Computed values

orthorhombic ordered CaSe0.25Te0.75 (space group Cmmm) (uniaxial [010] strain of +3%, laterally clamped) was studied in DFT-PBEsol, where its E(ε) − E(0) equals 7.246 meV/atom and its uniaxial stress (tension positive) equals 2.449 GPa.
Within r2SCAN+rVV10, triclinic ordered Sn0.25Ge0.75O (space group P1) ((001)-plane biaxial strain: +2.25%) is found to have an E(ε) − E(0) of 3.392 meV/atom and an average in-plane stress (σxx + σyy)/2 (tensile > 0) of 1.399 GPa.
anhydrite (CaO4S) (uniaxial [100] strain of +1.6%, laterally clamped) was studied in DFT (LDA), where its E(ε) − E(0) equals 1.473 meV/atom and its uniaxial stress (tension positive) equals 2.296 GPa.
beta-GaS (space group P63/mmc) (strained +1.2% in shear between [1-100] and [0001]) was studied in rVV10, where its E(ε) − E(0) equals 0.108 meV/atom and its shear stress τ equals 0.130 GPa.
Within DFT-r2SCAN, Hg3ZnSTe3 (space group R3m) (+1.2% biaxial strain in the (11-20) plane) is found to have an E(ε) − E(0) of 1.838 meV/atom and an average in-plane stress (σxx + σyy)/2 (tensile > 0) of 0.804 GPa.
Within DFT-PBEsol, trigonal RbLiZnF6 (rubidium lithium zinc fluoride) (space group P312) (uniaxially strained by +1.5% along [0001]) is found to have an E(ε) − E(0) of 0.282 meV/atom and a uniaxial stress (tension positive) of 0.418 GPa.
Sc2ZrN3 (space group Immm) (-1.5% uniaxial strain along [010]) was studied in SevenNet-l3i5 (machine-learned potential), where its E(ε) − E(0) equals 3.328 meV/atom and its uniaxial stress (tension positive) equals -6.208 GPa.
Within DFT-PBEsol, tetragonal ordered In0.4Al0.6P0.2As0.8 (space group I-4m2) (strained +2.4% in shear between [001] and [100]) is found to have an E(ε) − E(0) of 1.934 meV/atom and a shear stress τ of 1.065 GPa.
trigonal S2Se4Zr3 (space group P-3m1) ((0001)-plane biaxial strain: -2%) was studied in SCAN+rVV10, where its E(ε) − E(0) equals 9.900 meV/atom and its average in-plane stress (σxx + σyy)/2 (tensile > 0) equals -3.220 GPa.
Within DFT (LDA), Al2NP (space group P-4m2) (-0.8% uniaxial strain along [100]) is found to have an E(ε) − E(0) of 0.345 meV/atom, a uniaxial stress (tension positive) of -0.961 GPa, a direction-averaged Drude plasma frequency of 1.711 eV and a ρ0λ averaged over transport directions of 79.03 10⁻¹⁶ Ω m².
chalcopyrite BeGeN2 ((001)-plane biaxial strain: +2.4%) was studied in TM, where its E(ε) − E(0) equals 9.439 meV/atom and its average in-plane stress (σxx + σyy)/2 (tensile > 0) equals 7.203 GPa.
Within DFT-PBEsol, rhombohedral ordered Ge0.5Si0.5C (space group R3m) (strained +2.4% in shear between [1-100] and [0001]) is found to have an E(ε) − E(0) of 2.227 meV/atom and a shear stress τ of 2.529 GPa.
Within DFT-r2SCAN, In2AlBN4 (space group I-4) (+2% uniaxial strain along [110]) is found to have an E(ε) − E(0) of 3.481 meV/atom and a uniaxial stress (tension positive) of 5.061 GPa.
Within DFT-HSE06, Si4GeSn3 (space group Cmm2) (+4.5% biaxial strain in the (001) plane) is found to have an E(ε) − E(0) of 36.25 meV/atom and an average in-plane stress (σxx + σyy)/2 (tensile > 0) of 4.799 GPa.
Within SCAN+rVV10, NaIn2I3 (space group Immm) (-4.5% biaxial strain in the (010) plane, other dimensions held) is found to have an E(ε) − E(0) of 28.35 meV/atom and an average in-plane stress (σxx + σyy)/2 (tensile > 0) of -3.054 GPa.
NaLuRuH6 (space group F-43m) (+6.75% shear strain between [110] and [001]) was studied in SevenNet-l3i5+D3(BJ) (machine-learned potential), where its E(ε) − E(0) equals 3.450 meV/atom and its shear stress τ equals 1.872 GPa.
Within DFT (LDA), tetragonal K2CdSnS4 (potassium cadmium tin sulfide) (space group I-42m) ((110)-plane biaxial strain: +1%) is found to have an E(ε) − E(0) of 1.047 meV/atom and an average in-plane stress (σxx + σyy)/2 (tensile > 0) of 0.702 GPa.
Within SevenNet-0 (machine-learned potential), hexagonal ZnMoN2 (zinc molybdenum nitride) (space group P63/mmc) ((0001)-plane biaxial strain: -0.5%) is found to have an E(ε) − E(0) of 0.784 meV/atom and an average in-plane stress (σxx + σyy)/2 (tensile > 0) of -2.669 GPa.
Within DFT-r2SCAN, orthorhombic Na2CuAs (sodium copper arsenide) (space group Cmcm) (uniaxially strained by +2% along [001]) is found to have an E(ε) − E(0) of 1.241 meV/atom and a uniaxial stress (tension positive) of 0.935 GPa.
Within PET-OMat-S (machine-learned potential), cubic NZr (uniaxially strained by -1.2% along [001]) is found to have an E(ε) − E(0) of 2.533 meV/atom and a uniaxial stress (tension positive) of -5.665 GPa.
Within r2SCAN+D3(BJ)-ATM, hexagonal O3TiZn (uniaxial [0001] strain of +2.25%, laterally clamped) is found to have an E(ε) − E(0) of 4.345 meV/atom and a uniaxial stress (tension positive) of 5.959 GPa.
monoclinic HRbS (space group P21/m) ((010)-plane biaxial strain: -0.75%) was studied in DFT-PBEsol, where its E(ε) − E(0) equals 0.194 meV/atom and its average in-plane stress (σxx + σyy)/2 (tensile > 0) equals -0.162 GPa.
Within DFT-PBEsol, tetragonal Al2AsBP2 (space group I-4m2) ((001)-plane biaxial strain: -2.4%) is found to have an E(ε) − E(0) of 11.08 meV/atom and an average in-plane stress (σxx + σyy)/2 (tensile > 0) of -4.255 GPa.
cubic CdTe ((110)-plane biaxial strain: -2%) was studied in DFT-PBEsol, where its E(ε) − E(0) equals 5.599 meV/atom and its average in-plane stress (σxx + σyy)/2 (tensile > 0) equals -1.309 GPa.